According to LDA, NaLi2As [Fm-3m, no. 225] has a formation enthalpy of -0.65 eV per atom.
According to WC, ordered Mo0.5W0.5O3 [P4mm, no. 99] (+2.4% (110) biaxial strain) (remark: doubtful: the cells may differ in a second way, such as a distortion that only some of them made, so their differences needn't come from the stated change) has an electron band mass of 0.47 m₀.